{"formula": "ZnO", "sg": "P63mc", "case": "wurtzite, uniaxial compression along [2-1-10], all other stress components relaxed", "xc": "r²SCAN", "lowest elastic wave modulus when strained 12% in compression [GPa]": 5.6}
{"formula": "W", "sg": "Pm-3n", "case": "A15 structure, in shear on (001) along [110], other stresses relaxed", "xc": "r²SCAN", "minimum acoustic wave modulus ρv_min² (17.5% shear strain) [GPa]": 74.3, "minimum acoustic wave modulus ρv_min² (24.5% shear strain) [GPa]": 28.3}
{"formula": "BaF2", "sg": "Fm-3m", "case": "C1 fluorite lattice, fully relaxed shear along [11-2] on the (111) plane", "xc": "r²SCAN", "minimum acoustic wave modulus ρv_min² (21% shear strain) [GPa]": 12.7, "minimum acoustic wave modulus ρv_min² (24.5% shear strain) [GPa]": 8.8}
{"formula": "Al2Pt", "sg": "Fm-3m", "case": "fluorite phase, constant 2 GPa hydrostatic tensile prestress, uniaxial tension along [100] with all other stresses relaxed, stress and strain measured from the prestressed state", "xc": "r²SCAN", "minimum eigenvalue of the acoustic tensor at 7.5% tensile strain [GPa]": 11.9}
{"formula": "Sn", "sg": "I41/amd", "case": "white-tin-type structure, in tension along [100], other stresses relaxed", "xc": "r²SCAN", "minimum eigenvalue of the acoustic tensor at 4.4% tensile strain [GPa]": 10.1}
{"formula": "TaSi2", "sg": "P6222", "case": "C40 structure, (11-20)[0001] shear, all other stress components relaxed", "xc": "r²SCAN", "minimum acoustic wave modulus ρv_min² (19.2% shear strain) [GPa]": 32.6}
{"formula": "NbC", "sg": "Fm-3m", "case": "under [111] uniaxial tensile stress", "xc": "r²SCAN", "minimum eigenvalue of the acoustic tensor at 10% tensile strain [GPa]": 123.5}
{"formula": "LiF", "sg": "Fm-3m", "case": "sheared along [110] on (001), cell otherwise free to relax", "xc": "r²SCAN", "minimum acoustic wave modulus ρv_min² (21% shear strain) [GPa]": 6.8}
{"formula": "InAs", "sg": "F-43m", "case": "in compression along [110], other stresses relaxed", "xc": "r²SCAN", "remark": "past the first instability in r2SCAN", "lowest elastic wave modulus when strained 14% in compression [GPa]": -2.0, "lowest elastic wave modulus when strained 16% in compression [GPa]": -5.4, "lowest elastic wave modulus when strained 18% in compression [GPa]": -7.4}
{"formula": "BAs", "sg": "F-43m", "case": "equitriaxial tensile stress state", "xc": "r²SCAN", "ρv² of the softest acoustic branch in the long-wave limit (mean linear strain ε = 12%) [GPa]": 51.4}
{"formula": "GaSb", "sg": "F-43m", "case": "in tension along [111], other stresses relaxed", "xc": "r²SCAN", "remark": "past the first instability in r2SCAN", "minimum eigenvalue of the acoustic tensor at 15% tensile strain [GPa]": 0.7}
{"formula": "BP", "sg": "F-43m", "case": "under [111] uniaxial tensile stress", "xc": "r²SCAN", "minimum eigenvalue of the acoustic tensor at 15% tensile strain [GPa]": 14.2}